NbCu₅ (F4̄3m, cubic) by DFT-PBEsol -> lowest optical phonon at the zone centre (negative if imaginary) 84.56 cm⁻¹
RuS₂ (P4₂/mnm, tetragonal) by WC -> lowest optical phonon at the zone centre (negative if imaginary) -70.71 cm⁻¹
A15 V3Au (Pm-3n), -2.4% biaxial strain in the (001) plane by DFT-r2SCAN -> lowest optical phonon at the zone centre (negative if imaginary) 61.87 cm⁻¹
CaMnF₆ (R3̄m, rhombohedral), on the lattice of SrMnF6 by N12 -> lowest optical phonon at the zone centre (negative if imaginary) -109.9 cm⁻¹
CsNaIn₂Br₄ (P2/m, monoclinic) by DFT-PBEsol -> lowest optical phonon at the zone centre (negative if imaginary) -31.39 cm⁻¹, mean electronic relative permittivity 3.999, long-wavelength refractive index (mean over directions) 2.000
Mg₂Si₂P₃Sb (C2, monoclinic), on the lattice of Mg2Si2P3As by DFT-r2SCAN -> lowest optical phonon at the zone centre (negative if imaginary) 89.70 cm⁻¹
BiGaO₂S (P4mm, tetragonal) by rVV10 -> lowest optical phonon at the zone centre (negative if imaginary) 104.5 cm⁻¹
Sc₂AlN₃ (C2/m, monoclinic), +0.75% shear strain between [010] and [100] by DFT-r2SCAN -> lowest optical phonon at the zone centre (negative if imaginary) 85.38 cm⁻¹